Computed values

LDA predicts that CaMgSbI (R-3m) has a hole mass (harmonic mean over directions) of 0.401 m_e. AM05 predicts that CaAg₂Te₂ (P-3m1) has a lowest optical phonon at the zone centre (negative if imaginary) of 49.40 cm⁻¹. HISS gives stannite Cu₂HgSiTe₄ a calculated band gap of 1.25 eV. LDA gives BaCu₃O₄ (Cmmm) a calculated band gap of 0.00 eV.